First-principles data

- monoclinic C<sub>4</sub>H<sub>6</sub>O<sub>2</sub> [P2<sub>1</sub>/c]: HSE06+D3 calculated VBM–CBM gap 6.85 eV
- trigonal BaYCu<sub>2</sub>Ga<sub>2</sub> intermetallic [P-3m1], +2.4% uniaxial strain along [1-100]: GGA-PBEsol calculated VBM–CBM gap 0.00 eV
- triclinic C<sub>14</sub>H<sub>14</sub>N<sub>4</sub>O<sub>6</sub> [P-1], +1.5% uniaxial strain along [100]: PBEsol+D3(BJ) calculated VBM–CBM gap 1.86 eV
- monoclinic C<sub>2</sub>H<sub>6</sub>Se<sub>6</sub> [P2<sub>1</sub>/c], -1% uniaxial strain along [010]: rVV10 calculated VBM–CBM gap 0.33 eV
- trigonal ZrMoSe<sub>2</sub>Te<sub>2</sub> [P-3m1], on the lattice of HfZrSe2Te2: HSE calculated VBM–CBM gap 0.00 eV
- monoclinic Sc<sub>2</sub>GeTe<sub>4</sub> [C2/m]: SCAN0 calculated VBM–CBM gap 1.47 eV
- Ag2HgSiSSe3 [Cm]: r2SCANh calculated VBM–CBM gap 1.08 eV
- Ag3PSe4 [Pmn21], +1.6% biaxial strain in the (100) plane: PBEsol0 calculated VBM–CBM gap 2.00 eV
- tetragonal U<sub>2</sub>RuGa<sub>8</sub> intermetallic [P4/mmm], +2.4% uniaxial strain along [001], other dimensions held: DFT-LDA (remark: not the ground state) calculated VBM–CBM gap 0.00 eV
- tetragonal CoNi<sub>2</sub>Ga intermetallic [P4/mmm]: TM calculated VBM–CBM gap 0.00 eV
- triclinic C<sub>8</sub>H<sub>7</sub>ClO<sub>2</sub>Ru [P-1], +3% biaxial strain in the (001) plane: r²SCAN calculated VBM–CBM gap 2.95 eV
- hexagonal VTe<sub>2</sub> (vanadium(IV) telluride) [P-6m2], spins ferromagnetic: HSE calculated VBM–CBM gap 0.48 eV
- tetragonal zirconium nickel arsenide (ZrNi<sub>5</sub>As) [P4/mmm]: HSE calculated VBM–CBM gap 0.00 eV
- tetragonal La<sub>2</sub>In<sub>2</sub>O<sub>4</sub>I<sub>3</sub>Br [I4mm]: evGW0@PBEsol calculated VBM–CBM gap 1.68 eV
- tetragonal barium cobalt gold nitride (Ba<sub>2</sub>CoAuN) [P4/mmm], +1% biaxial strain in the (001) plane: vdW-DF-cx calculated VBM–CBM gap 0.00 eV
- orthorhombic K<sub>2</sub>O (potassium monoxide) [Pnma]: DD-r2SCANH calculated VBM–CBM gap 5.13 eV